Simulation summary

- TaMoS$_{2}$Se$_{2}$ in P3m1, No. 156, neutral sulfur on the selenium site (S$_\text{Se}$) (next to 3 Ta), 24-atom cell: optB88-vdW density of states within about 0.4 eV of the Fermi energy 0.355 states/eV per atom
- FeAl6 in Cmcm: GGA-PBEsol density of states within about 0.4 eV of the Fermi energy 0.335 states/eV per atom
- YB$_{2}$C$_{2}$ in C2/m, No. 12, neutral hydrogen in an interstitial position (H$_\text{i}$), 30-atom cell: GGA-PBE density of states within about 0.4 eV of the Fermi energy 0.149 states/eV per atom
- ThWB$_{4}$ in Cmmm, No. 65, manganese substitutional on tungsten (Mn$_\text{W}$), 1 in 4: r²SCAN density of states within about 0.4 eV of the Fermi energy 0.261 states/eV per atom, spin polarization around the Fermi energy 23.97 %, total spin magnetic moment of the cell 3.149 μB, maximum local spin moment 3.146 μB
- LaPt$_{5}$ in P6/mmm, No. 191: RPBE density of states within about 0.4 eV of the Fermi energy 0.685 states/eV per atom
- indium monotelluride (InTe) in I4/mmm, No. 139, under +1% of biaxial strain in the (001) plane: r²SCAN density of states within about 0.4 eV of the Fermi energy 0.411 states/eV per atom
- BaFe2Al9 in P6/mmm, Cu substituting for Fe, 16.7% Cu: LDA (remark: doubtful) density of states within about 0.4 eV of the Fermi energy 0.379 states/eV per atom
- NbMo$_{2}$ in Fmmm, No. 69, tantalum substitutional on niobium (Ta$_\text{Nb}$), 12.5% Ta: GGA-PBE density of states within about 0.4 eV of the Fermi energy 0.584 states/eV per atom